Simulation summary

* [RhCl5(H2O)]2- (solvent: water), octahedral, S = 0: ωB97M-V/SMD//B3LYP-D4 with no outer waters net atomic charge of rhodium from intrinsic atomic orbitals 0.96 e, mean q_IAO per Cl ligand -0.62 e, net IAO charge on the coordinated water molecule 0.14 e, charge of the most positive hydrogen atom in the intrinsic atomic orbital basis 0.422 e